We ran r2SCAN molecular dynamics on one impact of a neutral 25 eV Br atom on reconstructed β-Si3N4(0001) surface, free of adsorbates (incidence along the surface normal, lateral distance 1.78 Å to the N atom 0.8 Å below the top and 0.46 Å to the Si atom 1.9 Å below the top, slab temperature 0 K) (remark: one trajectory, not a mean) and found that its max. Br depth relative to the highest host atom (positive below, negative above) is 0.88 Å, its minimum projectile–N distance along the trajectory is 2.04 Å, its minimum projectile–Si distance along the trajectory is 1.69 Å, its maximum recoil energy Er,max of Si slab atoms is 5.94 eV and its maximum recoil energy Er,max of N slab atoms is 3.17 eV.